Computed values

At the r²SCAN level, TiTa2GeC4 (space group R3m) shows a V/N of 10.8 Å³/atom.

According to HSE, Ba5Ga5Sn intermetallic (space group P-6m2, no. 187) (biaxially strained by +2.4% in the (0001) plane) has an average DOS within approximately ±0.4 eV of the Fermi level of 0.333 states/eV per atom, an E_strained − E_unstrained of 8.048 meV atom⁻¹ and an average in-plane normal stress (+ tensile, − compressive) of 0.486 GPa.

According to r²SCAN, ZnInPTe (space group R3m, no. 160) has a CBM effective mass of 0.09 m₀.

According to GGA-PBEsol, Ag2Te2Se (space group C2/m, no. 12) (biaxially strained by -3% in the (001) plane) has a V/N of 24.5 Å³/atom.

According to PBEsol+DMFT, Zr6FeBi2 intermetallic (space group P-62m, no. 189) has a maximum long-time d-shell magnetic moment in the paramagnetic phase of 0.417 μ_B, a largest instantaneous d-shell magnetic moment of 1.831 μ_B and a mass enhancement m*/m of 1.124.

At the MACE-MPA-0 (machine-learned potential) level, V2Ni12Si7 (vanadium nickel silicide) (space group P-3, no. 147) shows a wavenumber of the lowest-lying optical phonon at the Brillouin zone centre (negative if imaginary) of -110.8 cm-1.

According to r²SCAN, KIn3P2Te2 (space group P-4m2) (remark: without LO-TO splitting) has a highest optical phonon frequency at Γ of 307 cm-1.

At the GFN1-xTB (tight binding) level, Ti4Se3S (space group C2, no. 5) (remark: without LO-TO splitting) shows a highest optical phonon frequency at Γ of 268 cm-1.

According to PET-MAD-S 1.6 (machine-learned potential), CuHg2AlSe4 (space group Cm) (+2% uniaxial strain along [001], other dimensions held) has an E_strained − E_unstrained of 1.350 meV atom⁻¹ and a σ_uniaxial (tensile > 0) of 0.249 GPa.

At the optPBE-vdW level, Ni3AuCu2Sn2 intermetallic (space group Amm2, no. 38) (remark: doubtful: it includes the strain energy of another functional's geometry) shows a formation energy of -0.02 eV atom⁻¹.

At the r²SCAN level, CdGa2SiO6 (space group R3, no. 146) (remark: doubtful) shows a directionally averaged hole effective mass (harmonic mean) of 2.137 m₀.

According to WC, MnCo4Pd4 intermetallic (space group I4/mmm, no. 139) has an average DOS within approximately ±0.2 eV of the Fermi level of 0.958 states/eV per atom, a spin polarization around the Fermi energy of -55.25 % and a maximum spin magnetic moment on a single atom of 3.510 μ_B.

At the WC level, In2TiF6 (indium titanium fluoride) (space group P-3m1, no. 164) (uniaxially strained by +2.4% along [1-100]) shows a calculated minimum vertical band gap of 2.686 eV.

According to GGA-PBEsol, Ca2CN2H2 (space group P-3m1, no. 164) (at the lattice parameters of Sr2CN2H2) has a C13 of 11.42 GPa, a C33 of 62.25 GPa, a C44 of 19.67 GPa, a Poisson's ratio νH in the Hill approximation of 0.179, a polycrystalline longitudinal elastic wave velocity vl of 5.372 km s⁻¹ and a speed of sound (shear waves, polycrystal) of 3.359 km s⁻¹.

According to PBEsol+DMFT, Cr3S4 (chromium sulfide) (space group R-3, no. 148) (at 8 GPa) has a maximum long-time d-shell magnetic moment in the paramagnetic phase of 0.268 μ_B, a largest instantaneous d-shell magnetic moment of 1.944 μ_B and a mass enhancement m*/m of 1.255.

At the r²SCAN level, Ta4WMo3 (space group C2/m) shows a formation energy of -0.17 eV atom⁻¹.

According to HSE, Zr3Ru2Pt intermetallic (space group P4/mmm, no. 123) (biaxially strained by +3% in the (001) plane) has a calculated electronic band gap of 0.00 eV.

According to HSE06+D3(BJ), WSeTe (space group P-3m1, no. 164) (ordered C2/m structure with 10% unlike-atom pairs) (remark: doubtful: it includes the strain energy of another functional's geometry) has an energy difference ΔE with respect to the C2/m arrangement having 65% dissimilar-atom pairs of 12.90 meV atom⁻¹.

At the SCAN+rVV10 level, NaBrF2 (space group R-3m, no. 166) (at 10 GPa) shows a V/N of 14.5 Å³/atom.

According to PET-MAD-S 1.6 (machine-learned potential), lithium hexafluorostannate (space group R3, no. 146) (at the lattice parameters of Li2PbF6) has a Hill shear modulus of 18.98 GPa, an isotropic Young's modulus in the Voigt–Reuss–Hill (VRH) scheme of 46.24 GPa, a C11 of 63.30 GPa, a C12 of 16.69 GPa, a C13 of 10.49 GPa and a C33 of 47.69 GPa.

At the r2SCAN+rVV10 level, WTe3Se8 (space group R-3m) shows a unit-cell parameter a of 7.897 Å, a lattice constant c of 18.17 Å, a ρ_calc of 6.085 g/cm³ and an avg. NN distance rNN of 2.647 Å.

At the MS0 level, In2Ga2Sb3As (space group R3m, no. 160) shows a V/N of 30.4 Å³/atom.

According to LAK, Pb3S2Te (space group C2/m, no. 12) (C2/m configuration) (remark: doubtful: it includes the strain energy of another functional's geometry) has a formation energy of -0.61 eV atom⁻¹.

According to r²SCAN, WPt2SSe5 (space group P3m1, no. 156) (remark: doubtful: it includes the strain energy of another functional's geometry) has a formation energy of -0.36 eV atom⁻¹.